Task: estimate the DFT-PBEsol result for Pca2₁ HfO₂ with 9.38% Be on cation sites, compensated by vacancies on 4.69% of O sites (stress-free, one Hf₂₉Be₃O₆₁ SQS, monodomain, 1 = long axis, 3 = polarization direction with fluorite as the nonpolar reference) (remark: not checked against measurements; the polar phase is strongly distorted; a more distorted form of the stress-free polar phase is lower).
Answer: piezoelectric stress coefficient e33 -0.75 C/m2, piezoelectric stress coefficient e31 -0.69 C/m2, piezoelectric stress coefficient e32 -0.84 C/m2, piezoelectric stress coefficient e15 -0.01 C/m2 and piezoelectric stress coefficient e24 0.59 C/m2

Task: estimate the r2SCAN+rVV10 result for wurtzite AlN with Lu on 8.33% of the cation sites ((0001) film at -3% biaxial strain, one quasi-random Al44Lu4N48 cell, single domain) (remark: not checked against measurements).
Answer: piezoelectric stress coefficient e33 1.08 C/m2, piezoelectric stress coefficient e31 -0.76 C/m2, piezoelectric stress coefficient e15 -0.54 C/m2 and effective thin-film piezoelectric coefficient e31,f -1.09 C/m2

Task: estimate the DFT-r2SCAN result for wurtzite GaN alloyed with Mg at 8.33% of the metal sites and O at 8.33% of the non-metal sites (no applied stress, one SQS realization with cell contents Ga₄₄Mg₄N₄₄O₄, uniformly poled (one domain)) (remark: not checked against measurements).
Answer: piezoelectric stress coefficient e33 0.82 C/m2, piezoelectric stress coefficient e31 -0.44 C/m2, piezoelectric stress coefficient e15 -0.30 C/m2 and effective thin-film piezoelectric coefficient e31,f -0.65 C/m2

Task: estimate the DFT-r2SCAN result for polar orthorhombic (Pca21) Hf0.5Zr0.5O2 with Ga on 6.25% of the cation sites and compensating vacancies on 1.56% of the O sites ((001) film at -3% biaxial strain, one quasi-random Hf15Zr15Ga2O63 cell, single domain, axis 1 the long one and 3 along the polarization as counted from fluorite) (remark: not checked against measurements; functionals disagree widely).
Answer: piezoelectric stress coefficient e33 0.11 C/m2

Task: estimate the DFT-r2SCAN result for wurtzite Zn0.67Mg0.33O with La on 8.33% of the cation sites and compensating vacancies on 4.17% of the cation sites (stress-free, one quasi-random Zn26Mg16La4O48 cell, single domain) (remark: not checked against measurements).
Answer: piezoelectric stress coefficient e33 1.63 C/m2, piezoelectric stress coefficient e31 -0.56 C/m2, piezoelectric stress coefficient e15 -0.86 C/m2 and effective thin-film piezoelectric coefficient e31,f -1.45 C/m2

Q: What does DFT-PBEsol give for ZrO₂ (Pca2₁) doped with Ce at 6.25% of the cation sublattice ((111) film, -3% biaxial strain, Zr₃₀Ce₂O₆₄ SQS cell, single domain, axis 1 = long axis, axis 3 ∥ P (fluorite reference)) (remark: not checked against measurements)?
A: The piezoelectric stress coefficient e33 is -2.84 C/m2, the piezoelectric stress coefficient e31 is -1.01 C/m2, the piezoelectric stress coefficient e32 is -2.29 C/m2, the piezoelectric stress coefficient e15 is -0.06 C/m2 and the piezoelectric stress coefficient e24 is 0.94 C/m2.

Q: What does DFT-HSE06 give for the polar Pca2₁ phase of Hf₀.₅Zr₀.₅O₂ with 3.12 cat.% Gd and F on 1.56% of anion sites (stress-free, one Zr₁₆Hf₁₅GdO₆₃F SQS, monodomain, 1 = long axis, 3 = polarization direction with fluorite as the nonpolar reference) (remark: not checked against measurements)?
A: The piezoelectric stress coefficient e33 is -1.34 C/m2, the piezoelectric stress coefficient e31 is -1.92 C/m2, the piezoelectric stress coefficient e32 is -1.58 C/m2, the piezoelectric stress coefficient e15 is -0.32 C/m2 and the piezoelectric stress coefficient e24 is 0.58 C/m2.

Task: estimate the r2SCAN+rVV10 result for wurtzite GaN with Sc on 20.8% of the cation sites (stress-free, one quasi-random Ga38Sc10N48 cell, single domain) (remark: not checked against measurements).
Answer: piezoelectric stress coefficient e33 1.32 C/m2, piezoelectric stress coefficient e31 -0.50 C/m2, piezoelectric stress coefficient e15 -0.29 C/m2 and effective thin-film piezoelectric coefficient e31,f -1.04 C/m2

Task: estimate the DFT-r2SCAN result for Pca2₁ HfO₂ with 6.25% Gd on cation sites, compensated by vacancies on 1.56% of O sites ((111) film, +2% biaxial strain, Hf₃₀Gd₂O₆₃ SQS cell, single domain, axis 1 = long axis, axis 3 ∥ P (fluorite reference)) (remark: not checked against measurements).
Answer: piezoelectric stress coefficient e33 -1.64 C/m2, piezoelectric stress coefficient e31 -3.24 C/m2, piezoelectric stress coefficient e32 -2.02 C/m2, piezoelectric stress coefficient e15 -0.56 C/m2 and piezoelectric stress coefficient e24 0.57 C/m2

Task: estimate the DFT-r2SCAN result for Sc-doped wurtzite AlN with Sc on 25% of cation sites ((0001) film, -3% biaxial strain, one Al₃₆Sc₁₂N₄₈ SQS, single-domain) (remark: not checked against measurements).
Answer: piezoelectric stress coefficient e33 1.32 C/m2, piezoelectric stress coefficient e31 -0.78 C/m2, piezoelectric stress coefficient e15 -0.48 C/m2 and effective thin-film piezoelectric coefficient e31,f -1.31 C/m2

Task: estimate the DFT (LDA) result for polar orthorhombic (Pca21) Hf0.5Zr0.5O2 with Sr on 3.12% of the cation sites and compensating vacancies on 1.56% of the O sites ((111) film at +3% biaxial strain, one quasi-random Zr16Hf15SrO63 cell, single domain, axis 1 the long one and 3 along the polarization as counted from fluorite) (remark: not checked against measurements; functionals disagree widely).
Answer: piezoelectric stress coefficient e33 -1.20 C/m2

Task: estimate the DFT-r2SCAN result for wurtzite Zn0.67Mg0.33O with Al on 12.5% of the cation sites and compensating vacancies on 6.25% of the cation sites (stress-free, one quasi-random Zn23Mg16Al6O48 cell, single domain) (remark: not checked against measurements).
Answer: piezoelectric stress coefficient e33 1.55 C/m2, piezoelectric stress coefficient e31 -0.59 C/m2, piezoelectric stress coefficient e15 -0.41 C/m2 and effective thin-film piezoelectric coefficient e31,f -1.47 C/m2